Simulation summary

At the r2SCAN shifted to the HSE06 gap level, Y₃Mg₂CrS₈ (R3̄m, No. 166) shows an ordinary refractive index at 589 nm of 2.47 and a real part of the refractive index for E ∥ c at 589 nm of 2.49.
According to r2SCAN+rVV10 shifted to the HSE06 gap, ScPuBr₅ (P2₁/m, No. 11) has an index of refraction along b at a wavelength of 589 nm of 1.56, a RI at 589 nm (44° from the c axis) of 1.77 and a refractive index at 589 nm for light polarized at 45° to a of 2.17.
At the r2SCAN+U shifted to the HSE06 gap level, CrZrTaO6 (P42nm) shows an ordinary refractive index at 589 nm of 2.16 and a real part of the refractive index for E ∥ c at 589 nm of 2.28.
At the r2SCAN+rVV10 shifted to the HSE06 gap level, AuRhF₆ (C2/m, No. 12) shows a refractive index at 589 nm for light polarized at 45° to a of 0.15, a RI at 589 nm (39° from the c axis) of 0.43 and an index of refraction along b at a wavelength of 589 nm of 1.91.
At the r2SCAN shifted to the HSE06 gap level, Zr₂Ni₂InSb (I4̄2d, No. 122) shows an ordinary refractive index at 589 nm of 4.42 and a real part of the refractive index for E ∥ c at 589 nm of 4.53.
At the r2SCAN shifted to the HSE06 gap level, Ca2InRuO6 (C2/m) shows a RI at 589 nm (29° from the c axis) of 2.40, a 589 nm refractive index along an indicatrix axis inclined at 29° to b of 2.44 and a RI at 589 nm (61° from the c axis) of 2.48.
At the r2SCAN+rVV10 shifted to the HSE06 gap level, KTlCu₂Br₄ (I222, No. 23) shows a refractive index n along [100] at λ = 589 nm of 2.07, an index of refraction along b at a wavelength of 589 nm of 2.09 and a real part of the refractive index for E ∥ c at 589 nm of 2.08.
At the r2SCAN shifted to the HSE06 gap level, RbTa(PO4)2 (C2/m) shows an index of refraction along b at a wavelength of 589 nm of 1.68, a RI at 589 nm (34° from the c axis) of 1.68 and a refractive index at 589 nm for light polarized at 37° to a of 1.71.
At the r2SCAN+rVV10 shifted to the HSE06 gap level, C₂₄H₂₄BN (I4̄2m, No. 121) shows an ordinary refractive index at 589 nm of 1.83 and a real part of the refractive index for E ∥ c at 589 nm of 1.74.
At the r2SCAN+U shifted to the HSE06 gap level, Rb₂UIBr₅ (Cm, No. 8) shows an index of refraction along b at a wavelength of 589 nm of 1.80, a RI at 589 nm (3° from the c axis) of 1.81 and an index of refraction at 589 nm approximately perpendicular to the bc-plane of 1.84.
According to r2SCAN+rVV10 shifted to the HSE06 gap, Tl₃Tm₂SbS₆ (C2/m, No. 12) has an index of refraction along b at a wavelength of 589 nm of 3.56, a RI at 589 nm (35° from the c axis) of 3.55 and a refractive index at 589 nm for light polarized at 18° to a of 3.62.
According to r2SCAN+rVV10 shifted to the HSE06 gap, Ca₃GeSe₄ (Pmm2, No. 25) has a refractive index n along [100] at λ = 589 nm of 3.42, an index of refraction along b at a wavelength of 589 nm of 2.88 and a real part of the refractive index for E ∥ c at 589 nm of 2.99.